Relaxed structures from a DFT study of the reaction La-O + NH3 → La-NH2 + H-O of one molecule with one La-O bond in amorphous La2Si2O7

They can include metastable forms, forms that only their symmetry keeps from distorting, and reference structures, such as a clean host or a free molecule. Many lattices were held, and may come from another functional. Learned potentials proposed many of the starting structures, and made any amorphous part.

A cell of the film with the gas or its products, at a minimum along the reaction's path (3 H, 20 La, 1 N, 70 O and 20 Si atoms), relaxed in r2SCAN+rVV10:
114
Lattice="11.8146 0.2902 0.0813 0.3112 12.132 0.1225 0.0809 0.1179 11.0929" pbc="T T T"
Si 0.497 2.493 0.075
O 7.067 2.499 0.221
O 3.953 8.578 0.233
O 6.579 8.277 0.323
La 8.491 6.858 0.521
Si 5.185 7.477 0.551
O 10.014 8.78 0.747
O 10.9 11.234 0.665
O 11.151 1.891 0.833
La 3.411 3.105 1.028
Si 3.551 10.002 1.006
O 1.019 3.551 1.181
O 4.906 10.812 1.293
O 7.863 11.726 1.406
La 0.595 5.83 1.453
O 7.327 4.907 1.557
Si 6.975 3.318 1.669
La 0.876 11.881 1.882
O 5.492 2.835 2.129
O 3.16 5.211 2.188
O 5.04 7.198 2.16
O 2.79 9.653 2.424
La 5.695 0.362 2.597
O 2.958 1.17 2.569
La 9.578 10.399 2.626
O 8.068 2.754 2.747
O 1.284 7.441 2.763
O 8.328 7.665 2.775
H 11.578 2.802 2.914
Si 4.185 6.096 3.041
O 11.995 10.121 3.082
O 10.694 5.774 3.21
Si 1.49 8.926 3.255
O 10.35 12.407 3.254
O 6.834 9.882 3.404
O 5.333 5.18 3.828
N 11.613 2.683 3.933
La 7.879 5.482 3.86
Si 7.572 8.551 3.909
Si 2.769 0.424 4.007
H 0.397 1.583 4.056
H 0.292 3.226 4.186
O 3.607 7.015 4.221
O 1.625 11.853 4.178
O 4.357 11.565 4.31
La 4.654 9.179 4.375
O 6.77 0.595 4.6
La 9.21 1.71 4.553
Si 10.911 5.782 4.814
O 6.65 7.579 4.766
O 2.032 9.008 4.795
O 8.899 9.171 4.777
O 4.534 3.149 5.173
O 2.683 1.415 5.324
O 0.552 4.999 5.301
Si 5.256 4.589 5.367
O 9.619 4.96 5.415
O 10.856 7.367 5.398
O 6.819 4.381 5.754
Si 9.754 8.424 5.944
La 2.309 6.806 6.126
Si 6.43 0.542 6.172
Si 3.829 2.146 6.207
La 0.947 10.515 6.259
O 4.389 5.424 6.43
O 10.843 12.302 6.562
O 4.981 1.09 6.705
O 4.659 9.261 6.699
O 7.768 1.223 6.798
O 8.727 7.55 6.84
O 10.368 2.694 6.924
O 10.443 9.526 6.88
O 6.703 11.094 6.864
La 0.708 3.521 7.22
O 1.22 8.372 7.412
O 3.105 2.725 7.518
Si 10.888 1.296 7.594
La 8.412 3.978 7.572
Si 5.699 9.988 7.662
O 0.647 1.202 7.797
La 9.056 11.303 7.897
O 2.332 10.969 7.984
O 1.278 5.571 8.1
Si 7.84 7.599 8.22
O 6.907 8.971 8.23
O 10.451 5.206 8.335
O 7.141 6.164 8.339
O 3.345 6.912 8.638
La 11.241 7.565 8.666
O 6.439 3.217 8.824
La 5.045 5.162 8.779
O 10.041 0.818 8.88
La 2.895 0.61 8.99
O 5.061 10.683 8.984
La 2.451 9.133 9.272
Si 2.228 5.96 9.387
O 8.925 7.817 9.398
O 7.103 0.69 9.616
O 11.671 9.659 9.745
Si 10.46 4.574 9.845
O 9.215 3.579 9.933
O 11.868 3.681 9.896
Si 6.298 2.066 9.956
O 2.924 4.683 10.067
O 9.164 10.646 10.095
O 1.302 6.928 10.313
O 4.752 1.817 10.388
O 1.838 1.656 10.827
O 5.24 6.265 10.796
Si 10.545 10.084 10.807
La 6.8 10.661 10.783
O 10.575 5.785 10.923
La 9.174 1.195 11.077
O 2.571 10.872 11.143

A cell of the film after the reaction (3 H, 20 La, 1 N, 70 O and 20 Si atoms), relaxed in r2SCAN+rVV10:
114
Lattice="11.8146 0.2902 0.0813 0.3112 12.132 0.1225 0.0809 0.1179 11.0929" pbc="T T T"
Si 0.496 2.503 0.099
O 7.034 2.567 0.186
O 4.027 8.56 0.222
O 6.655 8.225 0.309
Si 5.251 7.445 0.543
La 8.616 6.862 0.586
O 10.11 8.777 0.692
O 10.914 11.258 0.653
O 11.173 1.864 0.853
Si 3.627 9.989 0.982
La 3.445 3.098 1.052
O 1.059 3.531 1.212
O 4.961 10.836 1.243
La 0.685 5.825 1.372
O 8.007 11.64 1.452
Si 7.032 3.272 1.701
O 7.443 4.859 1.704
La 1.06 11.913 1.701
O 5.542 2.824 2.18
O 3.21 5.218 2.175
O 5.114 7.187 2.155
O 2.862 9.68 2.412
O 2.914 1.151 2.52
La 5.784 0.325 2.64
O 8.157 2.477 2.579
O 1.328 7.503 2.621
La 9.696 10.273 2.572
O 8.364 7.975 2.808
O 10.648 5.9 3.027
Si 4.222 6.113 3.032
O 12.051 10.173 2.986
Si 1.525 8.956 3.196
O 6.68 10.027 3.468
O 10.487 12.344 3.56
H 11.804 3.297 3.755
O 5.374 5.211 3.828
La 7.855 5.71 3.911
Si 2.728 0.437 3.977
Si 7.515 8.762 3.958
H 11.324 12.188 4.039
O 1.582 11.855 4.129
O 3.619 7.035 4.194
O 4.32 11.588 4.295
H 0.368 1.626 4.419
La 4.582 9.231 4.433
N 11.581 2.743 4.591
Si 10.898 5.95 4.63
O 6.714 0.691 4.654
La 9.23 1.979 4.686
O 6.646 7.691 4.758
O 2.001 9.02 4.758
O 8.753 9.429 4.905
O 4.562 3.139 5.127
O 10.62 7.542 5.104
O 0.56 5.368 5.166
O 2.678 1.428 5.288
Si 5.317 4.555 5.338
O 9.695 5.017 5.286
O 6.902 4.331 5.656
Si 9.661 8.53 5.931
La 2.378 6.799 6.141
Si 6.392 0.595 6.22
Si 3.805 2.182 6.172
La 0.936 10.513 6.292
O 4.496 5.403 6.423
O 10.835 12.349 6.599
O 4.934 1.135 6.754
La 0.552 3.522 6.77
O 8.709 7.583 6.842
O 4.636 9.262 6.769
O 7.737 1.255 6.853
O 10.449 9.533 6.901
O 6.658 11.135 6.888
O 10.216 2.701 7.077
O 3.045 2.807 7.436
O 1.243 8.38 7.388
La 8.371 4.073 7.64
Si 10.867 1.321 7.666
Si 5.692 10.014 7.701
O 0.629 1.283 7.756
La 9.042 11.34 7.878
O 1.267 5.499 7.998
O 2.324 11 7.981
Si 7.816 7.606 8.233
O 10.45 5.226 8.304
O 7.063 6.195 8.279
O 6.93 9.013 8.252
O 3.331 6.859 8.586
La 11.245 7.569 8.643
O 6.458 3.213 8.785
La 4.995 5.11 8.8
La 2.839 0.724 8.91
O 10.077 0.773 8.958
O 5.063 10.685 9.033
La 2.511 9.124 9.237
Si 2.18 5.904 9.3
O 8.905 7.735 9.418
O 7.076 0.692 9.674
O 11.738 9.7 9.709
Si 10.506 4.591 9.815
Si 6.282 2.091 9.945
O 11.877 3.682 9.926
O 9.222 3.644 9.958
O 9.193 10.594 10.048
O 2.884 4.69 10.082
O 1.283 6.922 10.21
O 4.715 1.916 10.329
O 5.272 6.223 10.804
Si 10.601 10.118 10.757
La 6.857 10.627 10.782
O 1.82 1.622 10.851
O 10.634 5.83 10.87
La 9.166 1.256 11.126
O 2.619 10.84 11.128

A cell of the film after the reaction (3 H, 20 La, 1 N, 70 O and 20 Si atoms), relaxed in r2SCAN+rVV10:
114
Lattice="11.8146 0.2902 0.0813 0.3112 12.132 0.1225 0.0809 0.1179 11.0929" pbc="T T T"
O 7.085 2.596 0.113
O 6.614 8.279 0.228
O 3.996 8.618 0.222
La 8.546 6.889 0.443
Si 5.218 7.5 0.518
O 11.179 1.899 0.631
O 10.091 8.818 0.593
O 10.937 11.297 0.718
La 3.449 3.15 1.036
Si 3.646 10.081 0.951
O 1.025 3.559 1.193
O 5.031 10.833 1.274
La 0.703 5.875 1.397
O 8.018 11.655 1.393
Si 7.05 3.28 1.627
O 7.492 4.854 1.63
La 1.073 12.088 1.861
O 5.554 2.849 2.092
O 5.105 7.254 2.138
O 3.215 5.271 2.159
O 2.829 9.81 2.364
O 8.12 2.459 2.548
O 1.265 7.668 2.52
La 5.87 0.378 2.607
O 2.988 1.185 2.557
O 8.323 7.88 2.624
La 9.713 10.269 2.57
H 11.233 2.536 2.954
Si 4.254 6.139 3.014
O 10.738 5.931 3.133
O 12.03 10.327 3.132
Si 1.52 9.075 3.182
N 11.151 1.637 3.447
O 6.892 10.028 3.546
O 5.409 5.224 3.787
La 7.979 5.628 3.825
Si 7.594 8.627 3.879
Si 2.884 0.458 4.022
H 11.875 1.629 4.174
O 3.637 7.044 4.18
O 1.812 11.781 4.221
La 4.65 9.249 4.316
O 4.499 11.632 4.299
O 9.194 11.681 4.46
H 8.28 11.371 4.589
O 6.539 0.944 4.704
La 9.038 1.837 4.686
Si 11.029 5.796 4.722
O 6.669 7.595 4.652
O 2.066 9.006 4.717
O 8.967 9.028 4.745
O 4.631 3.22 5.199
O 0.685 5.037 5.169
O 2.769 1.487 5.308
Si 5.383 4.647 5.334
O 9.757 4.91 5.283
O 10.947 7.335 5.423
O 6.971 4.403 5.631
Si 9.795 8.343 5.947
La 2.425 6.857 6.138
Si 3.847 2.272 6.221
La 0.991 10.545 6.195
Si 6.352 0.679 6.271
O 4.582 5.511 6.424
O 4.683 9.284 6.641
O 10.966 12.351 6.614
O 8.746 7.425 6.786
O 6.666 11.191 6.828
O 4.927 1.214 6.892
O 7.754 1.267 6.854
O 10.377 2.742 6.897
O 10.435 9.463 6.899
La 0.702 3.634 7.122
O 1.309 8.443 7.381
O 3.076 2.93 7.465
Si 10.94 1.378 7.618
La 8.479 4.134 7.573
Si 5.73 10.013 7.603
La 9.122 11.343 7.768
O 0.68 1.355 7.864
O 2.386 11.08 7.906
O 1.324 5.66 8.068
O 6.993 9.017 8.081
Si 7.861 7.609 8.166
O 10.523 5.31 8.289
O 7.119 6.203 8.358
O 3.421 6.954 8.609
O 6.547 3.267 8.71
La 11.319 7.692 8.697
La 5.032 5.121 8.806
La 2.902 0.723 8.931
O 10.03 0.907 8.858
O 5.099 10.621 8.964
La 2.581 9.24 9.201
O 8.945 7.856 9.338
Si 2.264 6.053 9.363
O 7.017 0.72 9.62
O 11.783 9.84 9.694
Si 10.548 4.684 9.805
Si 6.307 2.16 9.873
O 9.277 3.726 9.913
O 11.955 3.808 9.855
O 9.255 10.75 10.01
O 2.905 4.784 10.103
O 4.732 2.088 10.254
O 1.363 7.06 10.269
Si 10.632 10.209 10.749
La 6.907 10.666 10.729
O 1.905 1.736 10.818
O 5.267 6.25 10.82
O 10.674 5.908 10.869
La 9.182 1.249 11.016
O 2.734 10.986 11.046
Si 0.617 2.681 11.109

A cell of the film with the gas or its products, at a minimum along the reaction's path (3 H, 20 La, 1 N, 70 O and 20 Si atoms), relaxed in r2SCAN+rVV10:
114
Lattice="11.8269 -0.1896 -0.4347 -0.1991 11.0832 0.3887 -0.4164 0.3654 11.9932" pbc="T T T"
La 5.826 4.319 0.121
O 10.519 5.815 0.523
O 3.502 3.728 0.7
O 0.685 4.024 0.784
O 4.782 6.627 1.029
La 11.624 1.066 1.341
La 7.83 9.992 1.333
Si 2.147 3.911 1.561
O 6.459 2.605 1.696
O 9.882 8.369 1.737
O 8.704 1.004 1.846
La 4.021 1.304 1.837
O 7.104 7.748 1.845
O 1.105 8.338 1.793
O 1.548 11.037 2.078
O 1.913 2.433 2.23
La 8.832 6.102 2.216
Si 5.82 6.883 2.281
O 3.531 9.573 2.322
Si 7.817 2.18 2.514
Si 1.889 9.541 2.534
O 6.327 5.382 2.624
O 8.886 3.507 2.676
O 5.956 10.261 2.727
O 2.144 4.993 2.768
Si 10.152 8.977 3.23
O 11.049 10.351 3.158
O 11.343 2.428 3.282
Si 4.771 9.321 3.331
O 10.8 5.107 3.42
O 5.03 7.712 3.425
Si 10.263 3.568 3.649
O 4.221 2.427 3.832
La 1.03 6.831 3.754
O 8.704 9.498 3.762
O 7.342 1.867 4.05
O 1.733 9.146 4.121
O 10.897 7.917 4.227
H 3.217 0.856 4.444
H 1.712 10.906 4.479
N 2.22 0.648 4.614
La 1.973 3.16 4.588
La 5.8 3.911 4.615
O 8.385 6.448 4.671
O 4.599 9.896 4.829
La 7.022 10.613 5.047
O 9.859 3.52 5.21
H 2.132 0.523 5.623
O 3.652 4.519 5.603
La 10.933 10.473 5.65
O 2.878 7.093 5.705
O 1.114 5.243 5.797
La 10.428 5.731 5.98
O 6.064 6.068 5.999
Si 7.49 6.859 5.969
Si 2.646 5.605 6.271
O 7.128 8.437 6.324
La 2.877 9.336 6.31
O 8.911 11.051 6.319
O 7.212 3.452 6.647
O 11.462 1.308 6.722
O 2.086 2.363 6.91
La 9.191 2.053 6.962
O 6.754 0.219 7.189
O 8.442 6.382 7.257
O 10.377 8.97 7.318
O 1.183 10.74 7.465
Si 1.157 1.211 7.609
O 3.847 11.093 7.56
Si 5.34 0.692 7.768
O 5.177 2.368 7.774
O 2.977 5.524 7.882
O 10.244 4.116 7.993
La 5.089 6.865 8.006
Si 6.468 3.374 8.054
O -0.078 6.976 8.199
La 8.255 9.506 8.288
Si 11.084 8.088 8.47
O 3.274 8.391 8.468
O 6.064 4.761 8.756
O 9.508 0.295 8.868
La 2.993 3.305 8.879
O 1.724 1.262 9.145
O 7.55 2.579 9.077
Si 11.252 3.77 9.213
O 6.888 7.738 9.339
O 5.149 0.387 9.39
La 8.414 5.659 9.534
O 9.855 7.723 9.515
O 11.169 2.195 9.607
O 0.971 4.39 9.558
La 1.793 6.78 9.707
O 0.41 8.991 9.822
La 2.627 10.248 9.864
Si 10.247 0.948 10.123
O 10.494 4.63 10.431
O 4.72 2.833 10.536
O 4.221 6.39 10.52
Si 7.728 2.421 10.742
Si 5.098 1.277 10.778
Si 6.924 8.043 10.966
O 9.161 1.755 11.091
O 8.031 9.186 11.235
O 6.675 1.263 11.284
O 7.55 3.9 11.289
O 2.783 8.445 11.347
O 5.438 8.673 11.323
Si 4.155 7.67 11.548
O 7.194 6.564 11.593
O 0.385 6.748 11.571
O 10.771 11.057 11.572
O 4.034 0.542 11.69
Si 11.24 5.416 11.681
La 10.824 8.596 11.654

A cell of the film with the gas or its products, at a minimum along the reaction's path (3 H, 20 La, 1 N, 70 O and 20 Si atoms), relaxed in r2SCAN+rVV10:
114
Lattice="11.8269 -0.1896 -0.4347 -0.1991 11.0832 0.3887 -0.4164 0.3654 11.9932" pbc="T T T"
La 5.805 4.283 0.117
O 10.537 5.749 0.544
O 3.511 3.632 0.77
O 0.7 3.94 0.808
O 4.764 6.579 1.012
La 7.823 9.964 1.342
La 11.615 1.03 1.352
Si 2.149 3.846 1.623
O 6.339 2.555 1.719
O 1.099 8.324 1.734
La 4 1.185 1.772
O 7.07 7.712 1.82
O 9.89 8.279 1.775
O 8.583 0.98 1.913
O 1.559 11.011 2.085
La 8.798 6.075 2.178
O 1.953 2.376 2.33
Si 5.787 6.856 2.272
O 3.537 9.559 2.253
Si 1.895 9.495 2.507
Si 7.706 2.175 2.552
O 8.781 3.504 2.698
O 6.279 5.358 2.653
O 5.931 10.257 2.687
O 2.127 4.944 2.807
O 10.967 10.33 3.13
O 11.273 2.461 3.201
Si 10.11 8.937 3.261
Si 4.755 9.308 3.301
O 10.725 5.111 3.42
O 5.001 7.698 3.405
Si 10.188 3.57 3.629
La 1.011 6.813 3.74
O 8.624 9.418 3.716
H 1.863 0.292 3.83
O 7.224 1.909 4.096
O 4.213 2.147 4.092
O 1.772 9.038 4.058
O 10.884 7.934 4.296
H 4.407 1.451 4.749
La 1.791 3.075 4.695
La 5.842 4.037 4.725
O 8.333 6.41 4.67
N 1.674 0.544 4.801
O 4.57 9.912 4.775
La 7.048 10.612 5.03
H 2.574 0.773 5.237
O 9.858 3.488 5.204
O 3.616 4.522 5.521
O 2.847 7.129 5.707
La 11.088 10.476 5.656
O 1.096 5.24 5.801
La 10.411 5.72 5.976
O 6.049 6.082 6.027
Si 7.482 6.875 5.977
Si 2.645 5.624 6.23
La 2.776 9.468 6.242
O 8.961 11.072 6.241
O 7.105 8.451 6.312
O 11.546 1.326 6.738
O 7.285 3.533 6.659
O 4.22 0.181 6.763
La 9.229 2.01 6.967
O 2.177 2.361 6.956
O 6.856 0.294 7.258
O 8.451 6.425 7.254
O 10.396 9.006 7.362
Si 5.372 0.762 7.662
Si 1.232 1.222 7.668
O 5.237 2.443 7.743
O 1.265 10.705 7.75
O 2.995 5.545 7.843
O 10.25 4.119 7.991
La 5.038 6.966 8.015
Si 6.521 3.434 8.06
O -0.101 6.973 8.198
La 8.265 9.504 8.267
Si 11.059 8.071 8.49
O 3.27 8.487 8.468
O 6.097 4.814 8.765
O 9.515 0.266 8.878
La 3.032 3.355 8.891
O 7.6 2.637 9.082
O 1.772 1.366 9.219
Si 11.251 3.752 9.213
O 4.987 0.423 9.257
O 6.887 7.747 9.337
La 8.413 5.647 9.527
O 9.825 7.686 9.52
O 11.144 2.177 9.602
O 0.966 4.388 9.559
La 1.768 6.775 9.69
O 0.369 8.931 9.894
La 2.504 10.242 9.926
Si 10.246 0.921 10.136
O 4.734 2.828 10.529
O 10.49 4.58 10.45
O 4.195 6.37 10.497
Si 5.07 1.254 10.69
Si 7.721 2.388 10.74
Si 6.917 8.022 10.967
O 9.145 1.704 11.116
O 6.654 1.187 11.163
O 5.424 8.642 11.319
O 8.031 9.151 11.267
O 7.52 3.836 11.357
O 2.759 8.409 11.357
Si 4.136 7.643 11.538
O 4.022 0.528 11.639
O 7.189 6.534 11.581
O 0.403 6.673 11.585
O 10.783 11.033 11.579
Si 11.257 5.345 11.701
La 10.794 8.536 11.668

A cell of the film after the reaction (3 H, 20 La, 1 N, 70 O and 20 Si atoms), relaxed in r2SCAN+rVV10:
114
Lattice="11.8269 -0.1896 -0.4347 -0.1991 11.0832 0.3887 -0.4164 0.3654 11.9932" pbc="T T T"
La 5.743 4.246 0.056
O 10.357 5.759 0.398
O 3.355 3.874 0.592
O 0.511 3.95 0.769
O 4.736 6.549 0.964
La 11.55 1.05 1.282
La 7.682 9.954 1.31
O 6.398 2.533 1.547
Si 2.017 3.901 1.486
O 9.782 8.31 1.64
O 7.035 7.699 1.792
La 3.916 1.104 1.929
O 8.526 0.889 1.986
O 0.982 8.336 1.983
O 1.859 2.4 2.129
O 1.453 11.008 2.137
La 8.79 6.062 2.185
Si 5.772 6.806 2.204
Si 7.664 2.157 2.501
O 6.312 5.315 2.546
O 8.811 3.429 2.638
H 4.182 3.856 2.708
O 1.977 4.956 2.727
O 3.352 9.489 2.667
Si 1.696 9.562 2.775
O 5.791 10.181 2.756
Si 10.018 8.914 3.14
O 10.878 10.307 3.065
O 11.306 2.366 3.247
O 4.246 3.131 3.355
O 10.73 5.03 3.381
O 4.953 7.55 3.37
Si 4.729 9.163 3.457
Si 10.197 3.488 3.602
O 8.544 9.369 3.646
La 0.938 6.773 3.817
O 7.088 1.947 4.027
O 10.719 7.821 4.13
H 2.262 0.166 4.305
N 3.046 0.823 4.278
O 1.406 9.279 4.36
La 1.971 3.085 4.52
La 5.967 4.167 4.742
O 8.25 6.239 4.696
O 4.81 9.528 5.021
La 7.041 10.608 4.987
H 3.484 0.841 5.206
O 9.771 3.43 5.156
O 3.649 4.504 5.613
La 10.984 10.357 5.564
O 2.739 7.059 5.66
O 1.066 5.139 5.803
La 10.387 5.595 5.993
Si 7.512 6.863 6.014
O 6.034 6.16 6.103
O 8.939 11.02 6.222
Si 2.592 5.563 6.255
O 7.296 8.462 6.268
La 2.871 9.361 6.271
O 11.49 1.266 6.585
O 7.256 3.49 6.704
O 2.129 2.334 6.814
La 9.211 1.965 6.941
O 6.787 0.199 7.219
O 8.466 6.362 7.283
O 10.391 8.938 7.297
O 1.202 10.708 7.324
Si 1.19 1.169 7.463
O 3.876 11.078 7.566
Si 5.367 0.658 7.799
O 5.216 2.335 7.783
O 10.303 3.995 7.896
O 2.916 5.514 7.871
Si 6.487 3.353 8.096
La 4.989 6.869 8.074
O -0.159 6.888 8.228
La 8.26 9.48 8.258
Si 11.047 8.041 8.463
O 3.187 8.376 8.464
O 9.517 0.277 8.844
La 2.982 3.259 8.806
O 6.036 4.727 8.801
O 1.706 1.217 9.023
O 7.569 2.546 9.095
Si 11.26 3.714 9.166
O 6.836 7.752 9.3
O 5.123 0.346 9.414
O 0.979 4.33 9.545
O 9.819 7.734 9.527
O 11.164 2.163 9.634
La 8.364 5.67 9.587
La 1.723 6.722 9.723
O 0.393 8.931 9.803
La 2.579 10.208 9.826
Si 10.24 0.908 10.116
O 10.475 4.633 10.317
O 4.64 2.768 10.527
O 4.162 6.386 10.457
Si 5.061 1.231 10.807
Si 7.724 2.388 10.758
Si 6.854 8.051 10.928
O 9.149 1.688 11.118
O 7.944 9.203 11.203
O 6.651 1.243 11.277
O 7.553 3.873 11.293
O 2.712 8.412 11.35
O 5.358 8.66 11.29
O 7.107 6.558 11.535
Si 4.09 7.641 11.515
O 10.78 11.009 11.541
Si 11.141 5.374 11.639
O 0.345 6.704 11.638
La 10.82 8.569 11.675
O 4.037 0.472 11.751

A cell of the film with the gas or its products, at a minimum along the reaction's path (3 H, 20 La, 1 N, 70 O and 20 Si atoms), relaxed in r2SCAN+rVV10:
114
Lattice="11.6534 -0.298 -0.0912 -0.302 11.5676 0.1782 -0.0929 0.1776 11.7196" pbc="T T T"
O 10.607 2.723 0.025
O 0.882 4.857 0.107
La 6.447 5.517 0.236
O 4.794 3.433 0.352
O 1.433 2.309 0.5
H -0.184 9.778 0.573
La 8.24 1.991 0.767
Si 0.362 3.464 0.806
La 9.173 8.706 0.933
O 9.735 11.25 1.145
O 10.692 6.155 1.226
H 0.859 8.861 1.331
O 5.371 7.999 1.375
La 3.077 7.338 1.513
N 0.197 9.611 1.523
O 3.593 11.091 1.592
O 6.088 1.398 1.711
Si 5.392 2.845 1.723
H 0.728 10.465 1.728
O 6.647 3.865 2.025
O 7.38 6.592 2.233
O 0.22 3.82 2.413
O 3.848 5.466 2.448
O 7.499 9.224 2.436
Si 9.954 0.005 2.568
Si 6.473 7.945 2.57
O 9.179 3.124 2.787
Si 10.857 6.422 2.841
O 8.45 0.506 2.859
O 11.006 1.232 2.886
O 4.383 2.913 3.021
O 10.016 7.785 3.085
O 2.739 9.073 3.103
Si 3.09 10.661 3.071
Si 10.685 2.825 3.242
O 1.631 11.39 3.256
O 0.771 6.963 3.353
Si 4.075 4.445 3.662
O 10.134 10.359 3.67
La 7.815 4.812 3.801
O 10.306 5.261 3.81
La 6.445 0.72 4.084
La 0.47 9.401 4.133
O 6.089 7.939 4.151
O 4.081 11.16 4.226
La 1.818 1.693 4.429
O 2.712 4.1 4.517
O 5.279 4.878 4.654
La 8.521 8.948 4.699
O 11.201 2.867 4.79
La 0.805 5.25 5.202
O 7.138 2.541 5.507
O 8.16 6.704 5.62
O 8.102 11.133 5.721
O 10.588 8.537 5.836
O 3.503 1.676 5.864
O 0.949 11.04 5.895
O 8.754 4.322 6.191
La 5.712 7.015 6.316
O 5.72 11.137 6.423
O 3.381 6.142 6.469
O 1.217 7.624 6.45
La 9.634 1.46 6.596
O 10.673 6.059 6.601
Si 9.028 5.857 6.689
O 3.654 8.714 6.704
Si 7.374 3.517 6.799
O 0.699 1.601 6.88
La 4.008 3.708 6.879
Si 11.314 7.565 6.861
La 3.495 11.1 6.91
Si 7.14 10.656 6.969
O 6.251 4.611 7.124
Si 2.742 7.471 7.108
O 1.568 4.016 7.197
O 7.337 9.065 7.238
Si 0.329 11.501 7.341
O 10.442 11.074 7.69
Si 0.684 2.898 7.937
O 7.989 0.01 8.036
O 8.038 2.736 8.023
O 10.78 3.008 7.98
O 8.631 6.141 8.211
O 11.23 8.038 8.36
O 1.419 10.972 8.416
O 4.454 1.97 8.665
O 5.212 7.201 8.781
O 2.593 7.309 8.766
O 4.752 10.853 9.088
O 3.735 4.881 9.172
La 8.984 8.39 9.213
O 1.158 2.356 9.377
Si 3.915 6.455 9.447
Si 5.077 0.774 9.54
La 9.377 4.135 9.627
Si 7.933 0.221 9.667
La 1.088 9.238 10.027
O 6.584 1.038 10.135
O 9.131 1.162 10.178
O 10.553 6.116 10.366
O 7.586 10.284 10.453
La 3.039 3.102 10.591
La 5.532 8.944 10.552
O 10.51 9.509 10.684
La 11.37 0.625 10.82
O 4.105 0.767 10.877
O 4.097 6.773 11.035
O 7.618 7.666 11.044
O 7.786 4.099 11.203
O 3.325 9.598 11.306
O 1.436 11.318 11.418
Si -0.102 6.428 11.695
O 1.044 7.572 11.728
Si 2.986 11.117 11.797

A cell of the film with the gas or its products, at a minimum along the reaction's path (3 H, 20 La, 1 N, 70 O and 20 Si atoms), relaxed in r2SCAN+rVV10:
114
Lattice="11.6534 -0.298 -0.0912 -0.302 11.5676 0.1782 -0.0929 0.1776 11.7196" pbc="T T T"
O 10.623 2.716 0.047
O 0.954 4.817 0.147
La 6.413 5.522 0.203
O 4.793 3.446 0.346
O 1.437 2.271 0.544
La 8.244 2.034 0.764
Si 0.379 3.442 0.838
La 9.087 8.623 0.765
H 0.245 8.697 1.103
O 10.712 6.121 1.199
H 1.059 10.11 1.164
O 9.858 11.102 1.19
O 5.377 7.975 1.337
La 3.038 7.384 1.542
H 11.211 9.859 1.521
O 3.642 11.016 1.622
O 6.098 1.425 1.706
Si 5.394 2.869 1.722
N 0.376 9.537 1.668
O 6.647 3.894 2.009
O 7.415 6.602 2.161
O 0.215 3.833 2.439
O 3.816 5.491 2.448
O 7.518 9.218 2.38
Si 6.49 7.942 2.523
Si 10.001 -0.03 2.58
O 8.487 0.465 2.808
O 11.016 1.245 2.824
O 9.167 3.128 2.79
Si 10.866 6.452 2.809
O 4.387 2.94 3.017
O 10.077 7.859 2.977
Si 3.187 10.623 3.132
Si 10.67 2.812 3.233
O 2.853 9.035 3.223
O 0.784 6.939 3.344
O 1.754 11.379 3.362
Si 4.057 4.468 3.658
La 7.814 4.838 3.79
O 10.271 5.329 3.799
O 10.221 10.416 3.774
La 6.491 0.75 4.068
O 6.121 7.915 4.106
La 0.573 9.385 4.182
O 4.228 11.109 4.247
La 1.792 1.692 4.443
O 2.701 4.101 4.517
O 5.26 4.912 4.65
La 8.548 8.963 4.635
O 11.151 2.851 4.79
La 0.78 5.244 5.18
O 7.165 2.605 5.419
O 8.165 6.727 5.595
O 8.07 11.136 5.707
O 10.565 8.508 5.83
O 3.476 1.674 5.865
O 0.99 11.024 5.954
O 8.753 4.349 6.217
La 5.695 7.012 6.277
O 1.211 7.628 6.435
O 3.366 6.143 6.465
O 5.726 11.354 6.522
La 9.647 1.433 6.592
O 10.677 6.043 6.606
Si 9.023 5.89 6.68
O 3.645 8.721 6.7
Si 7.375 3.511 6.763
O 0.656 1.581 6.908
La 3.987 3.708 6.882
Si 11.309 7.552 6.855
La 3.496 11.111 6.925
Si 7.105 10.695 6.965
O 6.243 4.585 7.124
Si 2.733 7.476 7.103
O 1.539 3.994 7.185
O 7.219 9.088 7.173
Si 0.328 11.48 7.377
O 10.432 11.003 7.678
O 8.02 2.666 7.957
Si 0.663 2.891 7.954
O 10.755 2.988 7.996
O 8.625 6.22 8.193
O 7.766 11.476 8.261
O 11.219 8.032 8.351
O 1.404 10.996 8.486
O 4.402 1.955 8.68
O 5.172 7.169 8.746
O 2.562 7.309 8.757
La 8.96 8.535 9.06
O 4.731 10.844 9.106
O 3.687 4.865 9.165
O 1.14 2.357 9.398
Si 3.877 6.44 9.433
Si 5.06 0.77 9.544
La 9.345 4.162 9.582
Si 7.927 0.205 9.7
O 6.579 1.058 10.089
La 1.033 9.23 10.054
O 9.124 1.133 10.238
O 10.632 5.984 10.334
La 5.493 8.913 10.503
O 7.544 10.285 10.529
La 3.019 3.1 10.611
O 10.452 9.477 10.632
La 11.383 0.603 10.859
O 4.122 0.757 10.909
O 7.599 7.648 10.928
O 4.072 6.764 11.017
O 7.775 4.104 11.181
O 3.314 9.582 11.305
O 1.456 11.305 11.501
Si -0.063 6.359 11.685
O 1.037 7.546 11.715
Si 3.022 11.098 11.827
